DFT results

compound; space group; case; method; remark; result
zeta-Cu₁₀Sn₃; P6₃/m, no. 176; aluminum-on-tin substitution, 1 in every 6 substituted; GGA-PBEsol; doubtful; near-Fermi-level density of states (DOS, window half-width ≈ 0.4 eV) 0.227 states/eV per atom
monoclinic ordered In₀.₂Al₀.₈P₀.₂As₀.₈; Cm, no. 8; (0 1 0)-oriented surface, slab thickness = 6.1 Å; r²SCAN; -; ionisation energy 5.59 eV